Computed values

r²SCAN gives Cl at the (221)[1-10] Σ9 STGB of fcc Rh (taking the place of rhodium atoms, 4.62 solute atoms per square nanometre) (remark: the solute changed the boundary's structure) a nearest-neighbor Cl-Rh distance (shortest) of 2.27 angstrom, a nearest-neighbor Cl-Cl distance (shortest) of 2.69 angstrom, a Bader charge of the Cl solute of -0.40 e and a grain boundary expansion relative to the clean boundary, measured along the boundary normal of 0.01 angstrom.